Simulation summary

HfF₄(ads) on TiN(111) with NH termination, one NH on every next nitrogen lattice site, coverage 1.08 per nm², intact | r2SCAN+rVV10 (remark: an idealized termination) | min. d(Hf–N), adsorbate Hf to surface N 2.35 Å | min. d(Hf–H), adsorbate Hf to surface H 2.35 Å | closest H···F hydrogen-bonding contact, surface N-H as donor 1.85 Å | largest-magnitude change in Hf-F bond length on adsorption (signed) 0.098 Å
HfCl₄ adsorbed on the clean ZrN(100) surface, coverage 0.73 per nm², intact | vdW-DF2 | min. d(Hf–N), adsorbate Hf to surface N 2.10 Å
HfNI₂/HfN(100) with mixed Hf/N termination | rev-vdW-DF2 (remark: the program warned about an electronic state) | minimum bond length from adsorbed-species hafnium to surface nitrogen 2.15 Å | d_min(Hf_ads-Hf_surf) 3.00 Å | minimum bond length from adsorbed-species iodine to surface hafnium 3.06 Å | minimum bond length from adsorbed-species nitrogen to surface hafnium 2.01 Å | intramolecular Hf–I bond length of the adsorbed species 2.85 Å | intramolecular Hf–N bond length of the adsorbed species 1.86 Å